Q: What does PBE give for a two-dimensional (2D) nanosheet of GeSe (+0.75% biaxial strain in its plane)?
A: The me* is 0.21 m_e.

Task: estimate the r2SCAN result for the sodium lanthanum hafnium oxide NaLaHf2O6 (Fm-3m, #225).
Answer: lattice parameter along the a axis 8.151 Å, density ρ 7.541 g/cm^3 and ⟨dNN⟩ 2.207 Å

Task: estimate the PBEsol result for the copper vanadium selenide CuV2Se4 (Fd-3m, #227).
Answer: density ρ 5.909 g/cm^3, ⟨dNN⟩ 2.377 Å, lattice parameter along the a axis 10.27 Å and ⟨dNN⟩ (V site, 6-fold coordination) 2.510 Å

Q: What does PBEsol give for the Ca-Pd compound CaPd5 (P6/mmm, #191) (+1.5% shear strain between [11-20] and [0001])?
A: The ⟨dNN⟩ is 2.703 Å, the shortest Pd–neighbor distance in the first coordination shell is 2.628 Å and the distance from palladium to the furthest atom in its first coordination sphere is 2.682 Å.

Q: What does SevenNet-0 (machine-learned potential) give for the Fe-Co-Pt-Rh compound FeCoPtRh (Pmmm, #47)?
A: The volume is 13.2 Å3/atom.

Q: What does MACE-MPA-0 (machine-learned potential) give for Cr3FeO6 (R3) (remark: without LO-TO splitting)?
A: The highest-frequency Γ mode without LO–TO splitting is 574 1/cm.

Task: estimate the PBEsol result for Sr2Ag2CTe (P-6m2).
Answer: lattice parameter along the a axis 4.419 Å, unit cell dimension c 8.482 Å, density ρ 6.143 g/cm^3 and ⟨dNN⟩ 2.724 Å

Q: What does MACE-MPA-0 (machine-learned potential) give for Ni6Sn2BiSb (Pmm2)?
A: The volume is 16.3 Å3/atom.

Q: What does PBE give for ordered In0.75Al0.25N (R3m, #160) (-0.8% biaxial strain in the (0001) plane)?
A: The volume is 14.5 Å3/atom.

Task: estimate the PBE result for the scandium manganese boride Sc3Mn3B (Fd-3m, #227).
Answer: ΔEf -0.03 eV per atom

Q: What does PET-OMat-S (machine-learned potential) give for ordered PbZr0.5Ti0.5O3 (Pmm2, #25) (+1% uniaxial strain along [001])?
A: The volume is 14.4 Å3/atom.

Task: estimate the GLLB-SC result for ordered In0.25Al0.75N (P3m1, #156) (at 5 GPa).
Answer: computed direct band gap 2.715 eV